We ran RPBE on a single Rh adatom on Rh(111) with 1/4 ML of adsorbed S (remark: not checked against measurements; the added element's arrangement is assumed) and found that its activation energy for adatom hopping along the easiest direction is 0.532 eV.